r²SCAN+D3(BJ) predicts that ε-tellurium tetraiodide ((001)-plane biaxial strain: -1.2%) has a CBM effective mass of 1.05 m₀.

DFT (PBEsol) gives InSc4YN6 in P2/m (in the YSc4GaN6 lattice) a CBM effective mass of 0.21 m₀.

DFT (PBEsol) predicts that MnZnBaO4 in Fmm2 (remark: doubtful: it relaxed to a cell whose proportions differ from the given one's by over 8%) has a CBM effective mass of 0.44 m₀.

HSE06 hybrid DFT predicts that CaOF in C2/m (+3.6% biaxial strain in (001), no Poisson relaxation) has a CBM effective mass of 0.89 m₀.